Relaxed structures from a DFT study of these cases:
- RuO4 adsorbed on a full inhibitor layer of 1-octanethiol (bound by OctSH → C8H17S* + ½ H2; 6.1 per nm²) on bare Cu(111)
- the reaction RuO4 → RuO3* + O* at a full inhibitor layer of 1-octanethiol (bound by OctSH → C8H17S* + ½ H2; 6.1 per nm²) on bare Cu(111)
- the reaction [C8H17S]* + RuO4 → [C8H17S]ORuO3* at a full inhibitor layer of 1-octanethiol (bound by OctSH → C8H17S* + ½ H2; 6.1 per nm²) on bare Cu(111)
- RuO4 adsorbed on a full inhibitor layer of 1-octanethiol (bound by OctSH → C8H17S* + ½ H2; 6.1 per nm²), less one molecule per cell, on bare Cu(111)
- the reaction RuO4 → RuO3* + O* at a full inhibitor layer of 1-octanethiol (bound by OctSH → C8H17S* + ½ H2; 6.1 per nm²), less one molecule per cell, on bare Cu(111)

They can include metastable forms and reference structures, such as a clean host or a free molecule. Learned potentials proposed many of the starting structures, and made any amorphous part.

A slab (C72Cu108H153O4RuS9), relaxed in r2SCAN+rVV10 with the first 54 atoms held:
347
Lattice="13.0813 0 0 -6.5407 11.3288 0 0 0 35" pbc="T T F"
Cu 2.907 0 6
Cu 7.267 0 6
Cu 11.628 0 6
Cu 0.727 1.259 6
Cu 5.087 1.259 6
Cu 9.448 1.259 6
Cu -1.454 2.518 6
Cu 2.907 2.518 6
Cu 7.267 2.518 6
Cu 0.727 3.776 6
Cu 5.087 3.776 6
Cu 9.448 3.776 6
Cu -1.454 5.035 6
Cu 2.907 5.035 6
Cu 7.267 5.035 6
Cu -3.634 6.294 6
Cu 0.727 6.294 6
Cu 5.087 6.294 6
Cu -1.454 7.553 6
Cu 2.907 7.553 6
Cu 7.267 7.553 6
Cu -3.634 8.811 6
Cu 0.727 8.811 6
Cu 5.087 8.811 6
Cu -5.814 10.07 6
Cu -1.453 10.07 6
Cu 2.907 10.07 6
Cu 1.454 0 8.056
Cu 5.814 0 8.056
Cu 10.174 0 8.056
Cu -0.727 1.259 8.056
Cu 3.634 1.259 8.056
Cu 7.994 1.259 8.056
Cu 1.454 2.518 8.056
Cu 5.814 2.518 8.056
Cu 10.174 2.518 8.056
Cu -0.727 3.776 8.056
Cu 3.634 3.776 8.056
Cu 7.994 3.776 8.056
Cu -2.907 5.035 8.056
Cu 1.454 5.035 8.056
Cu 5.814 5.035 8.056
Cu -0.727 6.294 8.056
Cu 3.634 6.294 8.056
Cu 7.994 6.294 8.056
Cu -2.907 7.553 8.056
Cu 1.454 7.553 8.056
Cu 5.814 7.553 8.056
Cu -5.087 8.811 8.056
Cu -0.727 8.811 8.056
Cu 3.634 8.811 8.056
Cu -2.907 10.07 8.056
Cu 1.454 10.07 8.056
Cu 5.814 10.07 8.056
Cu 2.167 1.251 10.132
Cu 6.526 1.252 10.135
Cu 10.889 1.251 10.133
Cu -0.002 2.518 10.096
Cu 4.358 2.519 10.096
Cu 8.717 2.519 10.097
Cu 2.18 3.759 10.094
Cu 6.54 3.759 10.094
Cu 10.902 3.758 10.095
Cu -0.011 5.027 10.131
Cu 4.35 5.028 10.134
Cu 8.713 5.027 10.13
Cu -2.182 6.294 10.094
Cu 2.178 6.295 10.093
Cu 6.538 6.294 10.094
Cu 0 7.534 10.097
Cu 4.36 7.534 10.098
Cu 8.72 7.533 10.099
Cu -2.194 8.803 10.133
Cu 2.167 8.803 10.133
Cu 6.527 8.802 10.136
Cu -4.365 10.067 10.093
Cu -0.003 10.069 10.093
Cu 4.357 10.069 10.094
Cu -2.181 11.312 10.094
Cu 2.178 11.313 10.094
Cu 6.54 11.312 10.095
Cu 9.458 1.257 12.148
Cu -1.442 2.563 12.15
Cu 2.919 2.566 12.146
Cu 0.74 3.726 12.147
Cu 9.46 3.726 12.149
Cu -1.438 5.03 12.141
Cu 2.919 5.032 12.141
Cu 7.289 5.031 12.137
Cu 0.74 6.334 12.15
Cu -1.442 7.496 12.145
Cu 2.918 7.497 12.147
Cu 7.275 7.496 12.15
Cu 0.735 8.805 12.15
Cu -5.809 10.113 12.147
Cu -1.446 10.115 12.145
Cu 2.912 10.118 12.143
Cu -3.627 11.268 12.137
Cu 0.73 11.275 12.143
Cu 5.093 11.273 12.144
Cu 0.737 1.255 12.15
Cu 5.089 1.258 12.151
Cu 7.274 2.564 12.15
Cu 5.098 3.73 12.152
Cu -3.62 6.332 12.153
Cu 5.098 6.331 12.154
Cu -3.625 8.802 12.15
Cu 5.092 8.804 12.152
S 3.533 1.245 13.901
S 12.294 1.25 13.904
S 7.938 1.25 13.9
S 1.416 5.028 13.913
S 5.82 5.028 13.913
S 10.155 5.025 13.916
S -0.796 8.805 13.903
S 3.553 8.813 13.906
S 7.936 8.806 13.905
H -1.116 4.144 15.236
H 3.239 4.14 15.213
H 7.621 4.145 15.243
H -1.118 5.914 15.233
H 3.242 5.911 15.21
H 7.618 5.916 15.241
H 0.972 0.39 15.301
H 5.322 0.389 15.267
H 9.7 0.389 15.293
H 0.943 2.161 15.3
H 5.287 2.161 15.269
H 9.67 2.16 15.295
C -1.748 5.028 15.349
C 2.611 5.027 15.331
H -3.409 7.895 15.298
H 0.949 7.902 15.29
H 5.305 7.899 15.28
H -3.376 9.666 15.289
H 0.976 9.673 15.28
H 5.336 9.67 15.276
C 0.323 1.265 15.386
C 4.671 1.262 15.361
C 9.05 1.264 15.38
C 6.988 5.03 15.354
C -4.027 8.793 15.382
C 0.328 8.797 15.375
C 4.687 8.796 15.371
H 3.215 0.353 16.648
C 3.854 1.245 16.638
C 8.22 1.248 16.649
H 3.171 2.103 16.645
H 7.538 2.107 16.648
C 1.85 5.031 16.641
C -0.493 8.817 16.65
C 3.87 8.813 16.649
H 7.581 0.357 16.654
H 11.938 0.359 16.665
C -0.506 1.251 16.656
H -1.189 2.109 16.656
H 1.187 4.158 16.679
H 5.556 4.154 16.689
H 9.906 4.154 16.691
C -2.516 5.029 16.656
C 6.215 5.03 16.657
H -3.176 5.904 16.689
H 1.193 5.908 16.676
H 5.554 5.904 16.687
H -1.171 7.956 16.66
H 3.19 7.953 16.658
H 7.547 7.958 16.663
C -4.851 8.816 16.655
H -5.488 9.708 16.661
H -1.135 9.706 16.654
H 3.229 9.703 16.658
H -0.942 4.157 17.849
H 3.421 4.152 17.835
H -0.944 5.907 17.849
H 3.428 5.903 17.829
H 1.043 0.429 17.913
H 5.405 0.416 17.888
H 9.76 0.417 17.911
C 0.351 1.281 17.917
C 4.715 1.269 17.895
C 9.073 1.273 17.912
H 0.984 2.177 17.911
H 5.35 2.164 17.891
H 9.712 2.165 17.908
H 7.785 4.16 17.856
C -1.604 5.031 17.881
C 2.764 5.031 17.863
C 7.121 5.033 17.885
H 7.78 5.911 17.856
H -3.354 7.901 17.911
H 1.013 7.915 17.902
H 5.373 7.903 17.9
C -3.991 8.796 17.915
C 0.369 8.803 17.908
C 4.733 8.794 17.906
H -3.302 9.65 17.905
H 1.05 9.664 17.898
H 5.418 9.652 17.897
H 3.25 0.345 19.173
H 7.599 0.359 19.187
H 11.971 0.353 19.196
C 3.885 1.241 19.172
C -0.481 1.254 19.193
C 8.237 1.253 19.185
H -1.18 2.101 19.189
H 3.192 2.094 19.175
H 7.548 2.107 19.181
H 1.312 4.168 19.196
H 5.673 4.155 19.21
H 10.029 4.157 19.209
C -2.387 5.03 19.187
C 1.98 5.039 19.169
C 6.334 5.031 19.189
H -3.05 5.904 19.213
H 1.319 5.915 19.188
H 5.666 5.902 19.209
H -1.141 7.961 19.191
H 3.215 7.963 19.186
H 7.569 7.973 19.197
C -4.819 8.824 19.193
C -0.459 8.822 19.186
C 3.905 8.817 19.185
H -5.452 9.721 19.196
H -1.105 9.71 19.187
H 3.268 9.711 19.189
H 5.419 0.416 20.435
C 4.725 1.267 20.44
H 5.359 2.163 20.439
H -0.849 4.147 20.41
H 3.509 4.16 20.407
H 7.874 4.164 20.42
C -1.509 5.024 20.432
C 2.855 5.042 20.414
C 7.206 5.035 20.437
H -0.842 5.897 20.414
H 3.527 5.91 20.386
H 7.864 5.914 20.422
H 1.032 7.921 20.449
H 5.38 7.892 20.45
H 5.442 9.639 20.449
H 1.065 9.668 20.449
H 9.763 0.427 20.459
H 1.059 0.45 20.463
C 0.353 1.291 20.465
C 9.072 1.281 20.457
H 0.974 2.196 20.469
H 9.71 2.174 20.455
H -3.347 7.897 20.461
C -3.977 8.797 20.462
C 0.384 8.807 20.453
C 4.747 8.789 20.453
H -3.279 9.644 20.454
H 3.261 0.342 21.719
H 11.974 0.34 21.727
H 7.6 0.368 21.737
C -0.484 1.244 21.737
C 3.897 1.237 21.716
C 8.24 1.26 21.732
H -1.187 2.087 21.743
H 3.205 2.089 21.725
H 7.552 2.115 21.734
H 1.382 4.198 21.738
H 5.74 4.151 21.743
H 10.098 4.159 21.739
C -2.307 5.024 21.729
C 6.399 5.029 21.729
C 2.052 5.067 21.706
H 1.391 5.945 21.705
H 5.729 5.898 21.743
H -1.117 7.956 21.743
H 3.223 7.971 21.735
C -4.802 8.835 21.741
C -0.441 8.822 21.733
C 3.92 8.819 21.731
H -5.43 9.736 21.744
H -1.093 9.705 21.738
H 3.291 9.719 21.738
H -2.96 5.907 21.755
H 7.58 7.989 21.751
H 3.591 5.946 22.921
H 1.063 0.435 22.989
H 5.434 0.409 22.969
H 9.774 0.43 22.985
C 0.347 1.265 23.013
C 4.743 1.26 22.981
C 9.086 1.284 22.998
H 0.958 2.177 23.032
H 5.378 2.154 22.97
H 9.726 2.174 22.983
H -0.791 4.113 22.951
H 3.557 4.2 22.972
H 7.928 4.165 22.967
C -1.437 4.999 22.978
C 7.259 5.034 22.986
C 2.911 5.087 22.962
H -0.757 5.859 22.961
H 7.917 5.911 22.97
H -3.327 7.905 22.994
H 1.069 7.935 22.974
H 5.392 7.881 22.982
C -3.951 8.807 23.004
C 0.413 8.813 22.993
C 4.77 8.784 22.994
H -3.25 9.649 22.982
H 5.473 9.624 22.977
H 1.083 9.681 22.979
C 2.091 5.137 24.242
H 3.298 0.334 24.313
H 11.959 0.289 24.276
H 7.644 0.367 24.339
C -0.493 1.184 24.279
C 3.91 1.236 24.252
C 8.265 1.265 24.279
H 3.231 2.093 24.289
H 7.596 2.128 24.334
H 5.799 4.145 24.333
H 10.169 4.145 24.322
H 1.424 4.275 24.321
C -2.239 5.005 24.272
C 6.444 5.027 24.272
H 5.795 5.905 24.335
H 1.462 6.032 24.276
H -1.056 7.939 24.332
H 3.276 7.966 24.341
C -0.403 8.814 24.278
C 3.951 8.823 24.276
C -4.766 8.853 24.288
H -1.04 9.701 24.343
H 3.339 9.728 24.326
H -5.369 9.763 24.344
H -1.152 2.051 24.374
H -2.855 5.905 24.352
H 7.632 8.001 24.353
H 4.531 1.278 25.149
H -1.585 4.965 25.145
H 2.728 5.139 25.128
H 0.135 1.145 25.171
H 8.906 1.285 25.162
H 7.088 5.027 25.154
H -4.123 8.834 25.17
H 0.241 8.802 25.159
H 4.593 8.808 25.159
O 0.668 3.367 26.628
O 2.018 0.964 26.797
O 3.428 3.348 26.835
Ru 1.998 2.577 27.33
O 1.873 2.627 29.015

A slab (C72Cu108H153O4RuS9), relaxed in r2SCAN+rVV10 with the first 54 atoms held:
347
Lattice="13.0813 0 0 -6.5407 11.3288 0 0 0 35" pbc="T T F"
Cu 2.907 0 6
Cu 7.267 0 6
Cu 11.628 0 6
Cu 0.727 1.259 6
Cu 5.087 1.259 6
Cu 9.448 1.259 6
Cu -1.454 2.518 6
Cu 2.907 2.518 6
Cu 7.267 2.518 6
Cu 0.727 3.776 6
Cu 5.087 3.776 6
Cu 9.448 3.776 6
Cu -1.454 5.035 6
Cu 2.907 5.035 6
Cu 7.267 5.035 6
Cu -3.634 6.294 6
Cu 0.727 6.294 6
Cu 5.087 6.294 6
Cu -1.454 7.553 6
Cu 2.907 7.553 6
Cu 7.267 7.553 6
Cu -3.634 8.811 6
Cu 0.727 8.811 6
Cu 5.087 8.811 6
Cu -5.814 10.07 6
Cu -1.453 10.07 6
Cu 2.907 10.07 6
Cu 1.454 0 8.056
Cu 5.814 0 8.056
Cu 10.174 0 8.056
Cu -0.727 1.259 8.056
Cu 3.634 1.259 8.056
Cu 7.994 1.259 8.056
Cu 1.454 2.518 8.056
Cu 5.814 2.518 8.056
Cu 10.174 2.518 8.056
Cu -0.727 3.776 8.056
Cu 3.634 3.776 8.056
Cu 7.994 3.776 8.056
Cu -2.907 5.035 8.056
Cu 1.454 5.035 8.056
Cu 5.814 5.035 8.056
Cu -0.727 6.294 8.056
Cu 3.634 6.294 8.056
Cu 7.994 6.294 8.056
Cu -2.907 7.553 8.056
Cu 1.454 7.553 8.056
Cu 5.814 7.553 8.056
Cu -5.087 8.811 8.056
Cu -0.727 8.811 8.056
Cu 3.634 8.811 8.056
Cu -2.907 10.07 8.056
Cu 1.454 10.07 8.056
Cu 5.814 10.07 8.056
Cu 2.166 1.249 10.13
Cu 6.527 1.249 10.13
Cu 10.887 1.248 10.13
Cu -0.002 2.516 10.093
Cu 4.359 2.516 10.093
Cu 8.72 2.516 10.094
Cu 2.18 3.757 10.089
Cu 6.541 3.757 10.09
Cu 10.901 3.756 10.09
Cu -0.01 5.025 10.127
Cu 4.351 5.025 10.128
Cu 8.712 5.025 10.128
Cu -2.182 6.293 10.09
Cu 2.179 6.293 10.089
Cu 6.539 6.293 10.09
Cu 0 7.532 10.094
Cu 4.361 7.531 10.094
Cu 8.721 7.531 10.095
Cu -2.193 8.8 10.13
Cu 2.167 8.8 10.13
Cu 6.528 8.8 10.13
Cu -4.363 10.066 10.09
Cu -0.003 10.067 10.09
Cu 4.358 10.066 10.09
Cu -2.181 11.31 10.092
Cu 2.179 11.31 10.093
Cu 6.54 11.309 10.093
Cu 0.731 1.253 12.149
Cu 5.091 1.254 12.148
Cu 9.452 1.254 12.149
Cu -1.446 2.563 12.142
Cu 2.915 2.565 12.139
Cu 7.275 2.564 12.141
Cu 0.738 3.724 12.143
Cu 5.099 3.726 12.145
Cu 9.46 3.726 12.146
Cu -1.437 5.029 12.134
Cu 2.923 5.029 12.132
Cu 7.284 5.029 12.134
Cu -3.619 6.328 12.149
Cu 0.741 6.329 12.146
Cu 5.102 6.328 12.148
Cu -1.443 7.493 12.143
Cu 2.918 7.493 12.143
Cu 7.278 7.493 12.145
Cu -3.625 8.799 12.145
Cu 0.735 8.8 12.144
Cu 5.096 8.799 12.144
Cu -5.808 10.11 12.142
Cu -1.447 10.111 12.14
Cu 2.913 10.111 12.14
Cu -3.63 11.266 12.136
Cu 0.731 11.267 12.136
Cu 5.091 11.266 12.137
S 3.541 1.25 13.889
S 7.905 1.25 13.892
S 12.265 1.249 13.893
S 1.438 5.024 13.905
S 5.806 5.024 13.912
S 10.167 5.024 13.912
S -0.789 8.801 13.899
S 3.571 8.8 13.899
S 7.934 8.8 13.902
H -1.092 4.148 15.219
H 3.265 4.146 15.204
H 7.633 4.149 15.214
H -1.108 5.919 15.226
H 3.25 5.917 15.212
H 7.614 5.92 15.223
H 0.94 0.403 15.302
H 5.296 0.395 15.295
H 9.659 0.4 15.303
H 0.89 2.174 15.308
H 5.251 2.167 15.305
H 9.611 2.172 15.31
C -1.73 5.027 15.34
C 2.629 5.025 15.327
C 6.994 5.027 15.337
H -3.421 7.863 15.289
H 0.94 7.867 15.283
H 5.3 7.864 15.283
H -3.352 9.633 15.272
H 1.004 9.638 15.269
H 5.367 9.634 15.267
C 0.279 1.27 15.384
C 4.638 1.264 15.379
C 8.999 1.268 15.385
C -4.02 8.774 15.373
C 0.339 8.776 15.368
C 4.7 8.774 15.367
H 3.165 0.335 16.633
H 7.524 0.341 16.638
H 11.891 0.34 16.642
C -0.565 1.241 16.644
C 3.793 1.235 16.637
C 8.152 1.24 16.643
H 3.101 2.086 16.632
H 7.461 2.091 16.636
H 11.822 2.09 16.637
C 1.873 5.014 16.64
C -0.477 8.817 16.646
C 3.885 8.817 16.646
H 1.226 4.129 16.679
H 5.593 4.125 16.687
H 9.947 4.131 16.69
C -2.488 5.015 16.652
C 6.237 5.011 16.65
H -3.159 5.88 16.693
H 1.201 5.879 16.681
H 5.563 5.875 16.692
H -1.18 7.976 16.657
H 3.179 7.979 16.656
H 7.54 7.979 16.662
C -4.835 8.818 16.651
H -5.447 9.728 16.66
H -1.092 9.725 16.656
H 3.273 9.727 16.656
H -0.895 4.16 17.833
H 3.468 4.159 17.818
H 7.834 4.16 17.83
H -0.92 5.911 17.837
H 3.442 5.911 17.82
H 7.802 5.912 17.835
H 0.976 0.435 17.92
H 5.329 0.42 17.913
H 9.687 0.426 17.921
C 0.273 1.278 17.917
C 4.632 1.267 17.91
C 8.989 1.273 17.917
H 0.895 2.183 17.921
H 5.258 2.168 17.914
H 9.615 2.174 17.922
C -1.568 5.025 17.871
C 2.795 5.025 17.856
C 7.158 5.024 17.869
H -3.361 7.859 17.9
H 1.001 7.862 17.894
H 5.359 7.855 17.893
C -3.969 8.773 17.906
C 0.39 8.774 17.901
C 4.752 8.77 17.9
H -3.255 9.606 17.893
H 1.101 9.61 17.888
H 5.467 9.602 17.887
H 3.158 0.332 19.17
H 7.512 0.337 19.174
H 11.886 0.332 19.174
C -0.575 1.239 19.182
C 3.784 1.233 19.175
C 8.139 1.239 19.181
H 3.086 2.081 19.169
H 7.44 2.086 19.173
H 11.802 2.081 19.174
H 1.375 4.128 19.199
H 5.735 4.12 19.204
H 10.087 4.128 19.207
C -2.341 5.011 19.183
C 2.022 5.014 19.168
C 6.382 5.007 19.179
H -3.016 5.876 19.215
H 1.343 5.876 19.194
H 5.701 5.867 19.207
H -1.147 7.989 19.189
H 3.208 7.997 19.185
H 7.572 7.996 19.194
C -4.79 8.826 19.189
C -0.432 8.822 19.183
C 3.931 8.823 19.182
H -5.395 9.742 19.193
H -1.041 9.736 19.189
H 3.329 9.742 19.19
H -0.785 4.146 20.395
H 3.581 4.166 20.39
H 7.94 4.157 20.401
C -1.455 5.015 20.422
C 2.908 5.034 20.406
C 7.264 5.021 20.422
H -0.802 5.896 20.403
H 3.56 5.917 20.375
H 7.911 5.907 20.402
H 5.376 7.842 20.438
H 1.026 7.86 20.438
C 0.415 8.772 20.447
C 4.777 8.762 20.446
H -3.225 9.602 20.447
H 1.13 9.606 20.442
H 5.502 9.586 20.441
H 0.959 0.44 20.462
H 5.31 0.42 20.456
H 9.664 0.427 20.463
C 0.247 1.275 20.463
C 4.611 1.267 20.452
C 8.963 1.272 20.46
H 0.86 2.186 20.478
H 5.241 2.167 20.453
H 9.591 2.173 20.464
H -3.34 7.856 20.45
C -3.945 8.773 20.454
H 3.141 0.341 21.724
H 7.494 0.339 21.729
H 11.857 0.311 21.701
C -0.6 1.215 21.726
C 3.774 1.239 21.721
C 8.124 1.238 21.73
H 3.08 2.09 21.722
H 7.429 2.088 21.733
H 11.779 2.059 21.738
H 5.812 4.125 21.734
H 10.169 4.128 21.735
H 1.463 4.154 21.737
C -2.246 5.001 21.724
C 2.115 5.038 21.704
C 6.464 5.008 21.718
H 1.437 5.902 21.712
H 5.787 5.872 21.735
H -1.113 7.976 21.739
H 3.23 7.993 21.732
H 7.599 7.995 21.747
C -4.767 8.828 21.735
C -0.405 8.815 21.729
C 3.956 8.816 21.727
H -5.376 9.742 21.738
H -1.021 9.724 21.739
H 3.359 9.738 21.739
H -2.907 5.876 21.758
H -0.715 4.098 22.933
H 3.649 5.938 22.909
H 7.985 5.899 22.948
H 0.936 0.388 22.977
H 5.302 0.417 22.989
H 9.665 0.419 22.982
C 0.222 1.219 23.008
C 4.612 1.27 22.992
C 8.968 1.265 22.998
H 0.834 2.13 23.044
H 5.248 2.163 22.978
H 9.598 2.162 22.988
H 3.643 4.191 22.953
H 7.999 4.151 22.952
C -1.368 4.979 22.969
C 7.33 5.019 22.971
C 2.984 5.067 22.953
H -0.696 5.845 22.951
H 5.408 7.832 22.965
H -3.305 7.875 22.987
H 1.076 7.87 22.963
C -3.916 8.786 22.998
C 0.452 8.771 22.988
C 4.809 8.75 22.987
H -3.204 9.619 22.979
H 1.153 9.614 22.976
H 5.533 9.573 22.974
H 11.823 0.229 24.245
C 2.173 5.098 24.24
H 7.535 0.325 24.331
H 3.157 0.354 24.323
C -0.627 1.121 24.267
C 8.146 1.23 24.277
C 3.774 1.255 24.26
H 3.099 2.114 24.291
H 7.468 2.086 24.336
H 5.875 4.134 24.325
H 10.251 4.108 24.317
H 1.51 4.232 24.312
C -2.161 4.972 24.268
C 6.52 5.015 24.26
H 5.872 5.893 24.325
H 1.54 5.989 24.29
H -1.039 7.937 24.327
H 3.299 7.958 24.331
H 7.656 7.995 24.343
C -4.733 8.839 24.282
C -0.361 8.793 24.274
C 3.995 8.799 24.272
H -0.97 9.699 24.343
H 3.404 9.718 24.331
H -5.326 9.756 24.339
H 11.799 1.99 24.371
H -2.782 5.868 24.359
H -1.501 4.927 25.136
H 7.169 5.016 25.138
H 2.817 5.092 25.121
H -0.005 1.065 25.161
H 4.393 1.296 25.158
H 8.786 1.251 25.161
H -4.092 8.809 25.164
H 0.285 8.759 25.154
H 4.639 8.762 25.153
O 0.518 3.34 26.49
O 1.808 0.922 26.811
O 3.25 3.284 26.934
Ru 1.772 2.543 27.317
O 1.503 2.623 28.984
